{"formula": "In2TeSe", "sg": "Cm", "case": "sheet, 1 layer", "xc": "PBE+D3(BJ)", "remark": "doubtful", "ionization potential (IP) [eV]": 5.60}
{"formula": "NaCl-type baria(110)", "case": "9.8 Å thin film", "experimental value": "BaO (Fm-3m): ionisation energy = 5 eV (photoemission threshold)", "xc": "AM05", "ionization potential (IP) [eV]": 1.90}